Calculated properties

When a vacant gallium site next to magnesium at the gallium position (Vac_Ga–Mg_Ga) in wurtzite gallium nitride (P6_3mc) (net spin 2 μB at charge 0 and 3 μB at charge -1, in a metastable form at charge 0) is calculated with DFT (r2SCAN) (remark: may be a broken-symmetry spin state; the spin is unsure; from an extrapolated curve; such barriers missed their lab check, and real ones can be far lower), the classical hole capture barrier at charge -1 from the configuration coordinate diagram is 0.01 eV.